DFT results

[TASK] Cd2LiBrCl4 (P3m1, trigonal): computed excess of the least direct gap over the band gap in TASK = 0.06 eV
[r²SCAN] YRu3Si2 (P6/mmm) (remark: the magnetic order is undecided): largest atomic moment = 0.37 μB, size of the spin polarisation at Fermi level = 13 %
[isotropic Eliashberg theory in PBEsol] AuBa3 (Immm, orthorhombic): superconducting temperature by isotropic Eliashberg theory = 0.0 K
[r2SCAN+rVV10, for one domain at 0 K] AgGaI4 (I-4): size of the longitudinal piezoelectric coefficient d along c = 0.0 pC/N
[HSE06 (with r2SCAN's spin-orbit coupling added)] KSbBr4 (Pnna, orthorhombic), gap: HSE06, wavelength: 589, thickness: 500: computed band gap with spin-orbit coupling = 3.41 eV, computed excess of the least direct gap over the band gap with spin-orbit coupling = 0.04 eV
[r²SCAN] La3Ge2Cl (Immm, orthorhombic): formation energy = -1.41 eV per atom
[GGA-PBEsol] VNaSb2 (P-6m2, hexagonal): computed band gap = 0.00 eV
[r²SCAN] Hf2CeO6 (Pca21, orthorhombic): electronic permittivity = 5.44, lowest optical vibration at Γ = 58 cm⁻¹, highest vibration at Γ, with the longitudinal shift = 780 cm⁻¹, mean frequency of the polar vibrations = 142 cm⁻¹